Ca5Mg in P-62m, neutral Ca vacancy (V(Ca)) (next to 9 Ca and 3 Mg), Mg-rich limit, 36-atom supercell by PBEsol => defect formation enthalpy ΔHf 0.90 eV
Pb6Se7Sn2Te in Pm, substitutional S impurity at the Se site (S(Se)) (site 4 of 7), on 1 of 14 sublattice sites by LDA (remark: doubtful: it includes the strain energy of another functional's geometry) => energy of substitution -0.04 eV